Crystal  Space group  System  Functional  Remark  Result
isolated system of one neutral potassium atom and one neutral chromium atom  -  CM-frame energies, classical scattering off the repulsive wall of the lowest electronic state found  scalar-relativistic CCSD(T)  not checked against measurements; less sure, as one determinant describes the pair poorly  momentum-transfer cross section (at 100 eV) 3.30 Å²; momentum-transfer cross section (at 300 eV) 1.88 Å²; momentum-transfer cross section (at 1000 eV) 0.960 Å²; momentum-transfer cross section (at 3000 eV) 0.447 Å²
amorphous In-Ga-Zn oxide (In:Ga:Zn = 1:1:2)  -  O atom (bonded to 1 In, 1 Ga and 2 Zn; 3.54 Å from the defect) at an O vacancy holding one H (charge +1; as H on metal; the missing O was bonded to 2 In and 2 Zn; nearest metals Zn at 1.9 Å, In at 2.1 Å, In at 2.5 Å, Zn at 3.0 Å and Ga at 3.4 Å)  DFT (r2SCAN)  such values missed their lab check; a learned potential made the glass; the sign means little, as η is near 1  quadrupole coupling C_Q of ¹⁷O -3.43 MHz; field-gradient asymmetry η 0.98
2H-WS2  P63/mmc, no. 194  point defect Si_W  hybrid DFT (HSE06)  -  zero phonon line (hole capture at charge -2) 0.85 eV; relaxation energy (hole capture at charge -2) 0.05 eV; emission peak if radiative (hole capture at charge -2) 0.80 eV; emission width at 300 K (hole capture at charge -2) 0.12 eV
a-In–Ga–Zn–O with cation ratio In:Ga:Zn = 4:1:1  -  H that isn't a hydroxyl's at interstitial H (charge 0; with a neutral H atom or a hole on O)  DFT (r2SCAN)  a learned potential made the glass; such forms are almost never the stable ones; most sites ionize in HSE06  isotropic ¹H hyperfine coupling (mean over 5 sites) 972 MHz; isotropic ¹H hyperfine coupling (lowest of 5 sites) 844 MHz; isotropic ¹H hyperfine coupling (highest of 5 sites) 1127 MHz; scatter (1σ) of the isotropic ¹H hyperfine coupling (over 5 sites) 118 MHz
Co-substituted polar orthorhombic ZrO2 with Co on 6.25% of cation sites and 3.12% of the O sites vacant to compensate it  -  stress-free, single Zr30Co2O62 special quasirandom structure, collective polarization reversal through the nonpolar tetragonal intermediate  DFT (r2SCAN)  not checked against measurements  energy of the reversed state relative to the start, with the dopants left in place 15.4 meV per formula unit; spontaneous polarization (half the charge switched along c) 43.0 μC/cm²
surface reaction RhH(PF3)* → Rh(PF3)* + H* on the Si-terminated MnP-type RhSi(011) surface (axes b < a < c)  -  -  rev-vdW-DF2  -  Rh-H distance in the transition state (breaking bond) 3.40 Å; magnitude of the transition state's imaginary frequency (rigid slab) 483 cm-1; net Bader charge on the adsorbate in the transition state -0.98 e; zero-point correction to the forward barrier -0.05 eV
Si vacancy in the terminating Si layer of C49 ZrSi2(021)  -  unreconstructed surface  RPBE  the same calculation in r2SCAN missed its lab check on pure metals' adatoms; another, rearranged cut of this plane is lower; this ideal face wouldn't be stable in equilibrium  migration barrier (along [100]) 0.86 eV; activation energy of diffusion, formation plus migration (along [100], stoichiometric crystal at 300 °C) 1.26 eV; migration barrier counted from the lowest metastable state on its path (along [100]) 0.66 eV; migration barrier (across [100]) 1.70 eV; activation energy of diffusion, formation plus migration (across [100], stoichiometric crystal at 300 °C) 2.09 eV
dissociative electron attachment to gas-phase AlBrI yielding AlI⁻ + Br  -  -  r2SCAN-D4//ωB97X-D3(BJ)  not checked against measurements  thermochemical threshold energy at 0 K 2.12 eV
the aqueous cleavage of the Si-O bond of Si(OH)3-OTi(OH)3 (a cluster model of a silicate of Ti) by HF2⁻  -  3 further explicit waters, etchant at 1 mol/L, associative path  ωB97M-V/SMD//B3LYP-D4  this method missed its lab check; the metal has fewer neighbors than in many solids, so may react far more easily than its film; the metal may hold too few waters; forms with a further bridge, which can be much lower, were left out  Gibbs energy barrier at 25 °C (largest rise from the reactants or any minimum reached first) 49.4 kJ/mol; log10 of the Eyring rate per bond in s⁻¹ (25 °C, 1 mol/L of etchant) 4.1
C  Fd-3m  under a constant hydrostatic pressure of 4 GPa, in tension along [100], other stresses relaxed, stress and strain counted from the hydrostatic state  DFT (r2SCAN)  -  distance between the C-C neighbours that the load stretches most (at 27.5% tensile strain) 1.697 Å; distance between the C-C neighbours that the load stretches most (at 30% tensile strain) 1.715 Å
a-In–Ga–Zn–O with cation ratio In:Ga:Zn = 2:1:1  -  O atom (neighbours Ga at 1.82 Å (which has 4 O), In at 2.07 Å (5 O), In at 2.17 Å (5 O)), quenched structure 5, no defects  DFT (r2SCAN)  not checked against measurements; a learned potential made the glass  initial-state O 1s binding-energy shift (relative to its element's mean in the defect-free film) -0.07 eV
Si0.5Ge0.5(100)-(2×1), with one F on each dimer atom  -  etch step (*Ge)(*GeF)(*Si)SiF + F(g) → (*Ge)(*Si)SiF2 + *GeF• (F• breaking the Si-Ge dimer bond, from the Si side), at a site where one Si atom starts bonded to F at 1.59, Si at 2.36, Ge at 2.39, Ge at 2.47 Å, 1.22 nm² cell  r2SCAN+rVV10  not checked against measurements; one random arrangement of the alloy  reaction energy (from the separated reactants to the product) -4.57 eV
a-Al2O3 with a surface OH coverage of 7.2 per nm²  -  reaction O-H* + AlMe2(OiPr) → O-AlMe2* + iPrOH (AlMe2(OiPr) = isopropoxodimethylaluminium), A = 1.11 nm², P = 10 Pa  transition-state theory on r2SCAN+rVV10  this method missed its lab check on sticking probabilities; an unconfirmed saddle; includes a surface proton's move; one patch of a glass that a learned potential made; the slab has a lower form; with estimated vibrations  log10 of the net rate per site in s⁻¹, ignoring competing reactions (150 °C) 4.4; log10 of the net rate per site in s⁻¹, ignoring competing reactions (250 °C) 4.3; log10 of the net rate per site in s⁻¹, ignoring competing reactions (350 °C) 4.3; log10 of the net rate per site in s⁻¹, ignoring competing reactions (450 °C) 4.3
TiN(111), with a full layer of NH in the places of the next N  -  Mo(CO)6 adsorbed, 0.93 nm² cell  optB88-vdW//r2SCAN+rVV10  not checked against measurements  molecular adsorption energy (negative if bound) -0.54 eV
gaseous SnH2(AsH3)  -  name: (arsine)dihydridotin  ωB97M-V//ωB97X-D3(BJ)  -  change in the cation's energy on relaxing from the neutral's geometry -0.57 eV
amorphous In-Ga-Zn oxide (In:Ga:Zn = 4:2:3)  -  O atom (bonded to 1 In and 2 Ga; 3.01 Å from the defect) at an O vacancy (charge 0; the missing O was bonded to 1 In, 1 Ga and 1 Zn; nearest metals Ga at 1.6 Å, Zn at 1.7 Å, In at 2.3 Å, In at 3.0 Å and Zn at 3.1 Å)  HSE06 on r2SCAN geometries  such values missed their lab check; a learned potential made the glass  quadrupole coupling C_Q of ¹⁷O 5.49 MHz